- potassium strontium tin sulfide K<sub>2</sub>SrSnS<sub>4</sub> (#121), -4.5% biaxial strain in the (001) plane: r²SCAN a-axis length 7.354 Å, c 7.419 Å, volumetric mass density 3.417 g/cm³, avg. NN distance r<sub>NN</sub> 2.645 Å, distance from potassium to the closest atom in its first coordination shell 3.058 Å, largest K–ligand distance in the first coordination shell 3.710 Å